First-principles data

Nb2C (niobium subcarbide) (No. 164), (11-20) surface, 6.3 Å film by GGA-PBE -> surface energy 3.0 J/m2
InGaAl2Sb4 (R3m), (11-20) surface, 8.8 Å film by GGA-PBE (remark: doubtful: it includes the strain energy of another functional's geometry) -> surface energy 0.4 J/m2